Task: estimate the DFT (r2SCAN) result for a substitutional Nb impurity at the Hf site complexed with a substitutional Si impurity at the Hf site (Nb_{Hf}–Si_{Hf}) in m-HfO2 (charge +1).
Answer: net Bader charge of one hafnium atom located 2.9 Å from the centre of the defect 2.67 e, net Bader charge of one oxygen atom located 3.1 Å from the centre of the defect -1.24 e, net Bader charge of one oxygen atom located 3.3 Å from the centre of the defect -1.30 e, net Bader charge of one oxygen atom located 3.5 Å from the centre of the defect -1.47 e, net Bader charge of one oxygen atom located 3.6 Å from the centre of the defect -1.26 e and net Bader charge of one oxygen atom located 3.8 Å from the centre of the defect -1.25 e

Q: What does r2SCAN on r2SCAN+rVV10 geometries give for a Hf atom (bonded to 4 N, and to O of the surface) of intact adsorbed Hf(NMe2)4 on Si0.5Ge0.5(100) with every Si–Ge dimer saturated by OH (on Si) and H (on Ge), adjacent dimers in a row oppositely oriented (coverage 0.82 per nm²) (remark: one random arrangement of the alloy; at best metastable, as a reacted form is lower; less sure, as electrons probably drifted into a level that the hole pulls down)?
A: The Bader atomic charge q(Hf) in the core-hole final state, hole charge counted is 2.38 e and the core-hole-induced increase in the adsorbate's Bader electron count (overestimates CT) is 0.20.

Q: What does DFT (r2SCAN) give for a substitutional Hf impurity at the Si site (Hf_{Si}) in TaSi2 (P6222)?
A: The Bader charge on Hf is 1.21 e, the Hf magnetic moment is 0 μB, the relaxation volume ΔV_rel is 11.4 Å^3, the minimum Hf-Si distance is 2.67 angstrom and the minimum Hf-Ta distance is 2.73 angstrom.